{"compound": "Zn6Be4SeS3Te6", "space_group": "Pm, No. 6", "method": "revPBE", "remark": "doubtful: it includes the strain energy of another functional's geometry", "energy of mixing ΔE_mix (reference states: Be2Zn3Se2Te3 and Be2Zn3S2Te3, both in space group Cm) [meV per atom]": -3.835}